First-principles data

| Crystal | Symmetry | Case | experiment | Theory | Remark | Result |
|---|---|---|---|---|---|---|
| LaPtSbO6 | P312, no. 149 | +1.6% biaxial strain in the (0001) plane | - | GGA-PBEsol | - | calculated bandgap 2.26 eV |
| ordered Mg0.25Cd0.5Zn0.25O | R3m, no. 160 | +5.4% shear strain between [0001] and [11-20] | - | GGA-PBEsol | without LO-TO splitting | top zone-centre optical mode 587 cm-1 |
| ordered In0.6Ga0.4P0.8Sb0.2 | R3m, no. 160 | +0.8% biaxial strain in the (0001) plane | - | r²SCAN | - | E_strain 1.357 meV per atom; average in-plane normal stress (+ tensile, − compressive) 1.063 GPa |
| Rb2HgSe | Fm-3m | on the lattice of Cs2HgSe | - | HSE | - | calculated minimum direct band gap 2.450 eV |
| Zr3SiO | Cmcm, no. 63 | - | - | HSE | - | calculated bandgap 0.00 eV |
| TaNbGe | Fmmm | +1% uniaxial strain along [001] | - | SevenNet-0 (machine-learned potential) | without LO-TO splitting | top zone-centre optical mode 245 cm-1 |
| LaTlSSe | P-6m2, no. 187 | - | - | HSE | - | calculated bandgap 2.34 eV |
| AgSc2Au | Fm-3m, no. 225 | - | - | r²SCAN | - | V/N 19.6 Å^3/atom |
| montroydite (HgO) | Pnma, no. 62 | - | band gap 1.9 eV (montroydite) | r2SCAN+D3(BJ) | - | calculated bandgap 1.56 eV |
| Zr2PtPdGa2 | P-6m2, no. 187 | - | - | HSE | - | N(E) within ~0.2 eV of EF 0.441 states/eV per atom |
| V6Pd2CuAu | Amm2, no. 38 | - | - | vdW-DF2 | - | V/N 15.2 Å^3/atom |
| HfZrS3Te | P3m1 | - | - | rVV10 | - | lowest ω_opt(Γ) (< 0 if imaginary) 25.20 cm-1 |
| PdZrF6 | R-3, no. 148 | - | - | r²SCAN | - | ΔHf -2.87 eV atom⁻¹ |
| ordered Cs0.5Rb0.5InCl3 | Cm, no. 8 | - | - | GGA-PBEsol | - | B0 7 GPa |
| ordered Zn0.5Hg0.5SnAs2 | I-4, no. 82 | - | - | r²SCAN | - | calculated bandgap 0.00 eV |
| ScTa2 | Fd-3m, no. 227 | - | - | PET-MAD-S 1.6 (machine-learned potential) | - | ΔHf 0.06 eV atom⁻¹ |
| Ag2HgGeSSe3 | Cm, no. 8 | - | - | r²SCAN | doubtful: the gap is so narrow that the bands may be inverted | harmonic mean of the directional hole effective masses 0.235 m_e |
| VFePt2 | P4/mmm, no. 123 | - | - | PET-OMat-S (machine-learned potential) | - | B0 131 GPa |
| CuGaW2O6 | R3 | +1.6% biaxial strain in the (0001) plane | - | HISS | - | N(E) within ~0.2 eV of EF 0.390 states/eV per atom; E_strain 5.168 meV per atom; average in-plane normal stress (+ tensile, − compressive) 4.724 GPa |
| TiVGe | P4/nmm, no. 129 | +1.2% shear strain between [001] and [110] | - | optB88-vdW | - | N(E) within ~0.2 eV of EF 0.569 states/eV per atom |
| ordered TaAs1.25P0.75 | P1, no. 1 | - | - | GGA-PBEsol | - | modulus of rigidity (Hill average) 110.7 GPa; Hill-averaged Young's modulus 269.2 GPa; frequency of the highest optical mode at Γ in the computed cell 371.7 cm-1; excess enthalpy over a mechanical mixture of C2/m TaAs2 and C2/m TaP2 14.00 meV per atom; ν (Hill average) 0.216; vL (polycrystal) 5.590 km s⁻¹ |
| ordered Zn0.75Cd0.25 | Pm-3m, no. 221 | - | - | N12-SX | - | calculated bandgap 0.00 eV |
| Pb3Hg2SeTe4 | R-3m, no. 166 | - | - | MACE-MPA-0 (machine-learned potential) | without LO-TO splitting | top zone-centre optical mode 116 cm-1 |
| ZnY2GeO6 | R-3, no. 148 | - | - | BLYP | - | V/N 12.3 Å^3/atom |
| BaRu2SiP | I4mm, no. 107 | - | - | PET-OMat-S (machine-learned potential) | - | B0 75 GPa |
| Ga6AlP3As4 | R3m, no. 160 | - | - | PET-OMAD-S (machine-learned potential) | - | elastic stiffness constant C44 34.66 GPa; ν (Hill average) 0.262; calculated Vickers hardness (empirical relation) 5.995 GPa; vL (polycrystal) 5.172 km s⁻¹; polycrystalline shear wave velocity 2.937 km s⁻¹; Debye temperature ΘD from the average sound velocity 349.1 K |
| CaMgAu2Ga | I-4m2, no. 119 | - | - | HSEsol | - | calculated bandgap 0.00 eV |
| Mn6ZnGaSn4 | P6/mmm, no. 191 | - | - | r²SCAN | doubtful | ΔHf 0.02 eV atom⁻¹ |
| CdZn2S3 | P3m1 | - | - | GGA-PBEsol | - | effective mass of electrons 0.15 m_e |
| ordered Ga0.4Al0.6Sb | I-4m2, no. 119 | - | - | HISS | - | calculated minimum direct band gap 1.701 eV |
| Ca4Mg | I4/m, no. 87 | - | - | GGA-PBEsol | - | lowest ω_opt(Γ) (< 0 if imaginary) 86.38 cm-1 |
| Ni2Au | I4/mmm | - | - | GGA-PBEsol | - | V/N 12.7 Å^3/atom |